DFT results

When an O atom (of a hydroxyl; neighbours Ga at 1.90 Å (which has 5 O), Ga at 2.04 Å (6 O); H at 1.000 Å; 1.0 Å from the defect) at interstitial H (charge -1; as a hydroxyl; nearest metals Ga at 2.4 Å, Ga at 2.4 Å, Ga at 2.6 Å, Ga at 2.6 Å and Ga at 2.6 Å) in Ga₂O₃ in the amorphous state is calculated with r2SCAN ΔSCF (remark: a learned potential made the glass; metals trap two of the electrons; includes a lasting rearrangement of the glass; without the cell's charged background, about 0.2 eV higher per unit of positive charge), the O 1s core-level binding energy shift relative to the O average in the defect-free film is 0.26 eV. We ran DFT (r2SCAN) on one P atom captured by the Si monovacancy in SiTi (#62) (P next to 2 Si and 7 Ti) (remark: not checked against measurements) and found that its vacancy trapping energy of interstitial phosphorus neglecting zero-point energy (positive when trapping is favorable) is 6.38 eV and its interstitial P–vacancy binding energy including zero-point energy (positive = attractive) is 6.39 eV.